{"formula": "Sr9Te2SeC9", "sg": "P-62m", "xc": "SevenNet-l3i5 (machine-learned potential)", "cell volume per atom [A^3/atom]": 24}
{"formula": "Al5AgSeS7", "sg": "R3m", "xc": "PET-OMat-S (machine-learned potential)", "cell volume per atom [A^3/atom]": 19}
{"formula": "Ag4CuNiSn2 intermetallic", "sg": "Pm", "case": "under uniaxial strain of +1% in the [100] direction", "xc": "r²SCAN", "cell volume per atom [A^3/atom]": 17}
{"formula": "Ca2Ag5Al2", "sg": "P4/mmm", "xc": "GGA-PBEsol", "cell volume per atom [A^3/atom]": 20}
{"formula": "HfZrW4Mo2C6", "sg": "Pm", "xc": "HSE", "cell volume per atom [A^3/atom]": 12}
{"formula": "C10H8As3O6Ta", "sg": "C2", "xc": "HSE06+D3", "cell volume per atom [A^3/atom]": 14}
{"formula": "chalcopyrite CdSnAs2", "sg": "I-42d", "case": "+0.75% biaxial strain in the (110) plane", "xc": "r²SCAN", "cell volume per atom [A^3/atom]": 29}
{"formula": "CH4N2O", "sg": "Pnma", "case": "external pressure of 6 GPa", "xc": "CHGNet 0.3.0+D3(BJ) (machine-learned potential)", "cell volume per atom [A^3/atom]": 7}
{"formula": "LaPtGa2", "sg": "Cmmm", "case": "-4.5% biaxial strain in the (010) plane", "xc": "PET-OMat-S (machine-learned potential)", "cell volume per atom [A^3/atom]": 21}
{"formula": "PbPdPt2O6", "sg": "Cmmm", "xc": "LAK", "cell volume per atom [A^3/atom]": 13}
{"formula": "MnAl12", "sg": "Im-3", "case": "+1.5% biaxial strain in the (001) plane", "xc": "MACE-MPA-0 (machine-learned potential)", "cell volume per atom [A^3/atom]": 16}
{"formula": "hexachlorobenzene (C6Cl6)", "xc": "PET-MAD-S 1.6+D3(BJ) (machine-learned potential)", "cell volume per atom [A^3/atom]": 19}
{"formula": "FePtP6 (iron platinum phosphide)", "sg": "C2/m", "xc": "GGA-PBEsol", "cell volume per atom [A^3/atom]": 15}
{"formula": "Sc4BiS3 (scandium bismuth sulfide)", "sg": "I4/mmm", "xc": "GGA-PBEsol", "cell volume per atom [A^3/atom]": 20}
{"formula": "CoPt4Ge3", "sg": "I4/mmm", "xc": "SOGGA", "cell volume per atom [A^3/atom]": 15}
{"formula": "CsRbZnH4 (cesium rubidium zinc hydride)", "sg": "Cmcm", "xc": "GGA-PBEsol", "cell volume per atom [A^3/atom]": 17}